Calculated properties

crystal; symmetry; system; theory; remark; N(E) within ~0.4 eV of EF [states/eV per atom]
NbWZr₂S₈; P3m1, trigonal; under an applied pressure of 1 GPa; GFN1-xTB (tight binding); -; 0.451
Zr₂TiPtSe₈; P2/m, monoclinic; under an applied pressure of 2 GPa; N12; doubtful: the average over energy may be far from the value at the Fermi level itself, and can even change the other way; 0.276